Calculated properties

Within MACE-MPA-0 (machine-learned potential), GeWO5 (Pm) is found to have a lowest ω_opt(Γ) (< 0 if imaginary) of 77.88 1/cm.
Within optB88-vdW, In2GaAsSb2 (P3m1) is found to have a lowest ω_opt(Γ) (< 0 if imaginary) of 31.05 1/cm.
MoSSe (P-6m2) (ε_biax = -1.6% in the (0001) plane) was studied in PBE+D3(BJ), where its lowest ω_opt(Γ) (< 0 if imaginary) equals 35.62 1/cm.
MgCd2Cu3O6 (P3m1) was studied in MACE-MPA-0 (machine-learned potential), where its lowest ω_opt(Γ) (< 0 if imaginary) equals 24.01 1/cm.